{"formula": "AgAl5", "sg": "Pmmm, orthorhombic", "xc": "HSE06 hybrid DFT", "energy of formation [eV per atom]": 0.0}
{"formula": "WAl", "sg": "P-1", "case": "on the lattice of WPt", "xc": "r2SCAN meta-GGA", "density of states within about 0.4 eV of the Fermi level [states/eV per atom]": 0.463, "Drude plasma energy (mean over directions) [eV]": 6.517, "resistivity times mean free path, ρλ (mean over directions) [10⁻¹⁶ Ω m²]": 9.035}
{"formula": "SiSn", "sg": "Iba2", "xc": "HSE12s", "volume [Å³ per atom]": 24}
{"formula": "Cs2CdMgI2Br4", "sg": "I4/mmm, tetragonal", "xc": "HSE06 hybrid DFT", "computed band gap [eV]": 2.2}